Calculated properties

SCAN gives La₂RhPdB₂N₂ (P4̄m2, tetragonal) a formation energy of -1.3 eV per atom.

DFT-r2SCAN predicts that double perovskite Cs2NaScCl6 (Fm-3m) has a Poisson's ratio ν_H in the Hill approximation of 0.251, a longitudinal wave speed c_L in a polycrystal of 3.645 km/s, a shear sound speed (polycrystalline) of 2.103 km/s and a Debye characteristic temperature from elastic data of 226.2 K.

DFT-r2SCAN gives RhCu₄Al₅ (C2/m, monoclinic) ((010) biaxial strain, ε = +4.5%) an electronic density of states near the Fermi level (within about 0.2 eV) of 0.278 states/eV per atom, an energy difference ΔE with respect to the unstrained lattice of 41.88 meV/atom and a mean in-plane stress (negative in compression) of 9.300 GPa.

SevenNet-0 (machine-learned potential) predicts that SrCuSF (P4/nmm, tetragonal) has a formation energy of -2.1 eV per atom.

PET-OMAD-S (machine-learned potential) gives Ta₃SiC (Cmcm, orthorhombic) an atomic volume of 14 Å³/atom.

WC gives Ca2SnSiP4 (I-4) (on the lattice of Cd2SnSiP4) (remark: doubtful) a m_h* (harmonic average over directions) of 1.498 m₀.

WC gives CuTlS₂ (P4̄m2, tetragonal) a K_0 of 64 GPa.

DFT (LDA) gives WMoAs2Br2 (P3m1) (+2% biaxial strain in the (0001) plane) a m_h* (harmonic average over directions) of 2.410 m₀, an energy difference ΔE with respect to the unstrained lattice of 9.178 meV/atom and a mean in-plane stress (negative in compression) of 3.814 GPa.

DFT-PBEsol gives Ag₃InSnBi (R3, rhombohedral) (remark: doubtful) an electronic density of states near the Fermi level (within about 0.2 eV) of 0.305 states/eV per atom.

EAM (force field) predicts that Ag₃Au₅Al₆ (Amm2, orthorhombic) (at p = 10 GPa) has an atomic volume of 16 Å³/atom.

r2SCAN-L gives Ca3In2O6 (I4/mmm) an optical transition energy (median) of 7.175 eV.

DFT-r2SCAN gives Ag₂VPO₆ (C2/m, monoclinic) ((100) biaxial strain, ε = +1%) an energy difference ΔE with respect to the unstrained lattice of 1.330 meV/atom and a mean in-plane stress (negative in compression) of 2.045 GPa.

DFT-r2SCAN gives Pd₃Cu₃Au₂ (Cmmm, orthorhombic) (+2% biaxial strain in (001), no Poisson relaxation) a mean nearest-neighbour (NN) spacing of 2.699 angstrom, a smallest first-neighbour distance of copper of 2.641 angstrom and a maximum first-shell bond length around copper of 2.858 angstrom.

DFT-PBEsol gives Ag4Mg5Tl (P4/mmm) an atomic volume of 19 Å³/atom.

DFT-PBEsol gives ordered W₀.₆Mo₀.₄N (Cm, monoclinic) ((001) biaxial strain, ε = -0.5%) an electronic density of states near the Fermi level (within about 0.2 eV) of 0.512 states/eV per atom, an energy difference ΔE with respect to the unstrained lattice of 1.167 meV/atom and a mean in-plane stress (negative in compression) of -3.442 GPa.

DFT (LDA) gives CdH₂ (Pbcn, orthorhombic) a conduction-band effective mass of 0.23 m₀.